| formula | case | theory | remark | relative enthalpy ΔH at 298 K (isolated reactants taken as zero) [kJ/mol] |
|---|---|---|---|---|
| reactant complex of the gas-phase reaction MoO2Br2 + Si(OH)(OSiH3)3 → MoO2(OSi(OSiH3)3)Br + HBr | singlet; second reactant: a molecular model of a lone silanol; surface modeled: silica | ωB97M-V//ωB97X-D3(BJ) | not checked against measurements | -47.4 |
| reactant complex of the gas-phase protolysis Ni(tmeda)Cl2 + CH3OH → Ni(tmeda)(CH3O)Cl + HCl | triplet; tmeda: tetramethylethylenediamine | PBE0-D3(BJ)//ωB97X-D3(BJ) | not checked against measurements | -52.6 |
| initial complex formed between RuF5 and N2H4 in the gas phase before protolytic cleavage to Ru(NH2NH)F4 and HF | quartet | r2SCAN-D4//ωB97X-D3(BJ) | not checked against measurements; spin-contaminated | -143.6 |
| the product complex of the gas-phase ligand exchange TiF4 + SiH(CH3)3 → TiHF3 + SiF(CH3)3 | singlet | ωB97M-V//ωB97X-D3(BJ) | not checked against measurements | -2.2 |
| product adduct in the gas-phase ligand-exchange reaction of IrF6 with Al(C2H5)3 to give Ir(C2H5)F5 and Al(C2H5)2F | quartet | PBE0-D3(BJ)//ωB97X-D3(BJ) | not checked against measurements; strong spin-orbit coupling is left out | -538.7 |
| reactant complex of the gas-phase reaction HfCpCl3 + Si(NH2)4 → Hf(NH2)Cl3 + Si(NH2)3(cyclo[CHCHCHCHCH]) | singlet; second reactant: a molecular model of an amino group; surface modeled: silicon nitride | PW6B95-D3(BJ)//ωB97X-D3(BJ) | not checked against measurements | -79.5 |
| the product complex of the gas-phase protolysis Ir(acac)(cod) + HCl → Ir(cod)Cl + Hacac | singlet; Hacac: acetylacetone (enol), acac: acetylacetonate, cod: 1,5-cyclooctadiene | PBE0-D3(BJ)//ωB97X-D3(BJ) | not checked against measurements | -50.0 |
| entrance-channel complex of the gas-phase Ta(CH3)3Cl2 + BH3 → TaH(CH3)3Cl + BH2Cl exchange reaction | singlet | PW6B95-D3(BJ)//ωB97X-D3(BJ) | not checked against measurements | -122.4 |
| the reactant complex of the gas-phase reaction MoO2Br2 + Si(CH3)(OSiH3)3 → MoO2(CH3)Br + SiBr(OSiH3)3 | singlet; second reactant: a molecular model of a methyl; surface modeled: a low-k organosilicate | PBE0-D3(BJ)//ωB97X-D3(BJ) | not checked against measurements | -31.7 |
| entrance-channel complex of the gas-phase ZrCl4 + SiH(CH3)3 → ZrHCl3 + SiCl(CH3)3 exchange reaction | singlet | PW6B95-D3(BJ)//ωB97X-D3(BJ) | not checked against measurements | -32.4 |
| reactant complex of the gas-phase protolysis Si(CH3)3(N(CH3)2) + HCl → SiCl(CH3)3 + HN(CH3)2 | singlet | ωB97M-V//ωB97X-D3(BJ) | not checked against measurements | -49.8 |
| MoF5···CH3F product complex formed by gas-phase abstraction from MoF6 by CH3 | doublet | r2SCAN-D4//ωB97X-D3(BJ) | not checked against measurements | -83.7 |
| pre-reaction complex of the gas-phase reaction SiCl3(CH2CH2CH3) + Si(OSiH3)3 → SiCl2(CH2CH2CH3) + SiCl(OSiH3)3 | doublet; second reactant: a molecular model of an E′ centre, which is a threefold Si with an unpaired electron; surface modeled: silica | r2SCAN-D4//ωB97X-D3(BJ) | not checked against measurements | -21.4 |
| initial complex formed between SiH3N(CH3)2 and HCl in the gas phase before protolytic cleavage to SiH3Cl and HN(CH3)2 | singlet | PBE0-D3(BJ)//ωB97X-D3(BJ) | not checked against measurements | -38.7 |
| product adduct in the gas-phase ligand-exchange reaction of NbF5 with SiH(CH3)3 to give NbHF4 and SiF(CH3)3 | singlet | ωB97M-V//ωB97X-D3(BJ) | not checked against measurements | -37.4 |
| intermediate in the gas-phase formation of WO2ClI and AlClI2 from WO2Cl2 and AlI3 via ligand exchange | singlet, with both the old and the new bonds | ωB97M-V//ωB97X-D3(BJ) | not checked against measurements | -44.9 |
| reactant complex of the gas-phase reaction Si(CH3)3(NHSi(CH3)3) + Si(OH)3(Si(OH)3) → Si(CH3)3(Si(OH)3) + Si(CH3)3(NHSi(OH)3) | singlet; second reactant: a molecular model of an oxygen vacancy, which is an Si-Si bond; surface modeled: silica | r2SCAN-D4//ωB97X-D3(BJ) | not checked against measurements | -48.5 |
| reactant complex of the gas-phase oxidative addition Rh(MeCp) + NH3 → RhH(MeCp)(NH2) | triplet | ωB97M-V//ωB97X-D3(BJ) | not checked against measurements | -100.1 |
| product adduct in the gas-phase ligand-exchange reaction of TaF5 with AlH(CH3)2 to give TaHF4 and Al(CH3)2F | singlet | r2SCAN-D4//ωB97X-D3(BJ) | not checked against measurements | -148.0 |
| reactant complex of the gas-phase protolysis MoOCl4 + (CH3)2NNH2 → MoO(CH3N(CH3)NH)Cl3 + HCl | singlet | r2SCAN-D4//ωB97X-D3(BJ) | not checked against measurements | -76.7 |
| reactant complex of the gas-phase abstraction Ir(MeCp)(chd) + OH → Ir(cyclo[CH2CHCHCHCHCH])(MeCp) + H2O | doublet; chd: 1,3-cyclohexadiene | ωB97M-V//ωB97X-D3(BJ) | not checked against measurements | -131.8 |
| product adduct in the gas-phase ligand-exchange reaction of CrO2Cl2 with AlH3 to give CrH(O)2Cl and AlH2Cl | singlet | PW6B95-D3(BJ)//ωB97X-D3(BJ) | not checked against measurements | -213.4 |
| the product complex of the gas-phase ligand exchange Al(CH3CH(CH3)O)(CH3)2 + Si2H6 → AlH(CH3)2 + CH3CH(CH3)OSiH2SiH3 | singlet | ωB97M-V//ωB97X-D3(BJ) | not checked against measurements | -33.1 |
| pre-reaction complex of the gas-phase reaction HfI4 + SiH(NH2)3 → HfHI3 + SiI(NH2)3 | singlet; second reactant: a molecular model of a hydride on nitride; surface modeled: silicon nitride | ωB97M-V//ωB97X-D3(BJ) | not checked against measurements | -94.4 |
| intermediate of the gas-phase ligand exchange MoCp(CO)2(NO) + AlH3 → MoH(CO)2(NO) + AlH2Cp | singlet, with both the old and the new bonds | PW6B95-D3(BJ)//ωB97X-D3(BJ) | not checked against measurements | -37.3 |
| initial complex formed between ZnCl2 and H2O2 in the gas phase before protolytic cleavage to Zn(OOH)Cl and HCl | singlet | PW6B95-D3(BJ)//ωB97X-D3(BJ) | not checked against measurements | -52.6 |
| complex between the products MoF5 and HF of the gas-phase MoF6 + H abstraction reaction | doublet | r2SCAN-D4//ωB97X-D3(BJ) | not checked against measurements | -181.7 |
| the reactant complex of the gas-phase reaction MoO2Br2 + cyclo[NHSiH2NHSiH2] → MoO(cyclo[NSiH2NHSiH2])(OH)Br2 | singlet; second reactant: a molecular model of a silazane ring of two Si; surface modeled: silicon nitride | PW6B95-D3(BJ)//ωB97X-D3(BJ) | not checked against measurements; a structure keeps a stray imaginary mode | -53.9 |
| the reactant complex of the gas-phase protolysis AlH(CH3)2 + N2H4 → Al(NH2NH)(CH3)2 + H2 | singlet | PW6B95-D3(BJ)//ωB97X-D3(BJ) | not checked against measurements | -107.6 |
| the reactant complex of the gas-phase ligand exchange MoBr4 + Al(CH3)2Cl → MoBr3Cl + Al(CH3)2Br | triplet | r2SCAN-D4//ωB97X-D3(BJ) | not checked against measurements | -26.6 |
| product complex of the gas-phase ligand exchange Ir(acac)(CO)2 + SiH2Cl2 → IrCl(CO)2 + SiH2ClOC(CH3)(CHC(CH3)(O)) | singlet; acac: acetylacetonate | ωB97M-V//ωB97X-D3(BJ) | not checked against measurements | -35.8 |
| the product complex of the gas-phase reaction WF6 + Si(OSiH3)3 → WF5 + SiF(OSiH3)3 | doublet; second reactant: a molecular model of an E′ centre, which is a threefold Si with an unpaired electron; surface modeled: silica | PW6B95-D3(BJ)//ωB97X-D3(BJ) (ωB97X-V for some structures) | not checked against measurements; strong spin-orbit coupling is left out | -293.2 |